{"formula": "In-Ga-Zn oxide (amorphous, 1:3:6 metal atomic ratio)", "case": "42 Zn atoms, sample 6, generated by quenching, no defect introduced", "xc": "r2SCAN", "remark": "not checked against measurements; a learned potential made the glass", "average initial-state chemical shift in Zn 1s binding energy for the 37 sites that are 4-fold coordinated by oxygen, referenced to the mean over all zinc sites [eV]": -0.01, "average initial-state chemical shift in Zn 1s binding energy for the 4 sites that are 5-fold coordinated by oxygen, referenced to the mean over all zinc sites [eV]": 0.00}